Simulation summary

* CoNb2S4 [Pnnm]: r2SCAN maximum ρλ over the transport axes 191 ×10⁻¹⁶ Ω m²
* Cu$_4$Zr$_2$YGe$_4$ [Immm]: r2SCAN maximum ρλ over the transport axes 33.0 ×10⁻¹⁶ Ω m²
* Ir$_6$CaGe$_3$Si [P-6m2]: r2SCAN maximum ρλ over the transport axes 22.3 ×10⁻¹⁶ Ω m²
* Y11Rh4Zn9 [Cmmm]: r2SCAN maximum ρλ over the transport axes 47.8 ×10⁻¹⁶ Ω m²
* RhLaSi$_3$ [I4mm]: r2SCAN maximum ρλ over the transport axes 18.2 ×10⁻¹⁶ Ω m²
* MnPrSi [P4/nmm]: r2SCAN maximum ρλ over the transport axes 52.6 ×10⁻¹⁶ Ω m², charge-current spin polarization P$_j$ 4 %
* NbTiSe$_4$ [C2/m]: r2SCAN+rVV10 maximum ρλ over the transport axes 131 ×10⁻¹⁶ Ω m²
* Ba2SrAu6 [P6/mmm]: r2SCAN maximum ρλ over the transport axes 37.2 ×10⁻¹⁶ Ω m²
* Ba4SrPd2 [Ima2]: r2SCAN maximum ρλ over the transport axes 129 ×10⁻¹⁶ Ω m²
* FeMn$_3$Zr$_2$ [C2]: r2SCAN maximum ρλ over the transport axes 22.5 ×10⁻¹⁶ Ω m²
* Cu$_5$LaSi$_3$ [Cmcm]: r2SCAN maximum ρλ over the transport axes 27.3 ×10⁻¹⁶ Ω m²
* W$_2$Ta$_5$Ti [I4/mmm]: r2SCAN maximum ρλ over the transport axes 10.2 ×10⁻¹⁶ Ω m²
* TiGaAl [I41/amd]: r2SCAN maximum ρλ over the transport axes 34.1 ×10⁻¹⁶ Ω m²
* AuSc$_3$ [Pnma]: r2SCAN maximum ρλ over the transport axes 121 ×10⁻¹⁶ Ω m²
* In$_5$Ag$_4$La$_2$ [Immm]: r2SCAN maximum ρλ over the transport axes 33.2 ×10⁻¹⁶ Ω m²
* PtSrSb$_2$ [P2$_1$/m]: r2SCAN+rVV10 maximum ρλ over the transport axes 49.9 ×10⁻¹⁶ Ω m²